Computed values

Au$_2$Ag$_5$ (C2/m, #12) by DFT-r2SCAN → avg. NN distance at the Au site (12 neighbors) 2.907 Å
Au$_5$Sn (C2, #5) by DFT-PBEsol → avg. NN distance at the Au site (12 neighbors) 2.935 Å